wurtzite AlN in #186, Au atom occupying an Al lattice site, charge -1, spin 1/2, about C3v symmetry, nucleus: N with 4 Al at 1.91 Å, 3.05 Å from the atom with the most spin by PBEsol on HSE06 geometries -> isotropic part of the nitrogen-14 hyperfine tensor 9.94 MHz, axial part b of the ¹⁴N hyperfine interaction (A∥ = a_iso + 2b) 2.14 MHz, e²Qq/h (¹⁴N) 0.24 MHz, integrated spin magnetization in the atom's Voronoi volume 0.046 electrons